beta-Si3N4 in P63/m, P on N's site, charge +2, on the N site with 3 Si at 1.73 Å, atom: N with 1 P at 1.85 Å and 3 Si at 1.92 Å, 1.8 Å from the defect
functional: DFT (r2SCAN)
ground-state partial charge on nitrogen from Bader analysis: -2.15 e
shift in the QTAIM atomic charge of N from its value in the defect-free crystal: 0.16 e